First-principles data

Cd1 Hg1 S2 (I-42d) | G0W0@r²SCAN (with r²SCAN's spin-orbit coupling added) | calculated G0W0+SOC direct–fundamental gap difference 0.00 eV